Calculated properties

| Crystal | Space group | System | Functional | Remark | Result |
|---|---|---|---|---|---|
| Fe4MnTi | F-43m | - | SevenNet-0 (machine-learned potential) | - | volume per atom 12.4 Å^3/atom |
| CdK4AsP | R3m | - | LDA | - | harmonic mean of the directional hole effective masses 1.943 m_0 |
| Ni2UP2 | P4/nmm | - | MACE-MPA-0 (machine-learned potential) | without LO-TO splitting | highest Γ-point phonon frequency 352 cm⁻¹ |
| GeH3Cl | Cmc21 | at 1 GPa | HSE06+D3 | - | volume per atom 15.1 Å^3/atom |
| GaZn2PN4 | I-4 | - | RS-DDH | - | calculated band gap E_g 4.09 eV |
| Sb4SeS2 | R-3m | - | vdW-DF3-opt1 | - | volume per atom 26.3 Å^3/atom |
| CuNi3 | Pmmn | - | GGA-PBEsol | - | density of electronic states g(E) within roughly 0.2 eV on either side of the Fermi level 1.434 states/eV per atom; degree of spin polarisation around E_F -69.80 %; G_VRH 79.40 GPa; Young's modulus (Voigt–Reuss–Hill average) 211.9 GPa; largest atomic spin magnetic moment 0.515 μB; VRH Poisson's ratio 0.334 |
| Ga2In2N3As | P3m1 | -0.8% uniaxial deformation along [0001] | GGA-PBEsol | - | volume per atom 15.9 Å^3/atom |